formula	space group	system	method	shortest Cu–Cu bond length at peak stress among bonds present in the unstrained crystal [Å]	d_max(Cu–Cu) at peak stress over the neighbour pairs of the undeformed lattice [Å]	shortest Zn–Zn bond length at peak stress among bonds present in the unstrained crystal [Å]	d_max(Zn–Zn) at peak stress over the neighbour pairs of the undeformed lattice [Å]	d_min(Cu–Zn) at peak stress (neighbor pairs of the unstrained lattice) [Å]	maximum Cu–Zn bond length at peak stress (bonds as defined in the unstrained crystal) [Å]
CuZn	Pm-3m	in shear on (110) along [1-11], other stresses relaxed	r2SCAN meta-GGA	2.85	3.03	2.85	3.03	2.53	2.53